| Formula | Space group | Case | Theory | Remark | Result |
|---|---|---|---|---|---|
| MAX-phase Ti2AlN | - | isolated Zn solute atom | DFT (r2SCAN) | it replaces Al | heat of solution ΔH_sol at the solubility limit 0.13 eV; solute misfit volume -0.1 Å³ per solute atom |
| Ba2CrO5(001) surface | C2/m | O-terminated, with CrO beneath | DFT (r2SCAN) | - | specific surface energy 0.27 J/m2 |
| BN | - | diffusion of interstitial Mg, hexagonal, charge state +2 | RPA+ on r²SCAN's orbitals | this method missed its lab check | barrier height for (0 0 1) in-plane migration 0.79 eV |
| Hg2GeSiP4 | I-4 | neutral Si vacancy (V_Si), Si-rich limit | DFT (r2SCAN) | ends as P on Si's site beside a vacancy of P | formation energy E_f 1.84 eV |